Computed values

ordered Zn0.5Hg0.5Se0.5Te0.5 (P3m1), +3% biaxial (001) strain at constant perpendicular cell length
functional: PET-OMAD-S (machine-learned potential)
remark: without LO-TO splitting
highest-frequency Γ mode without LO–TO splitting: 201 cm^-1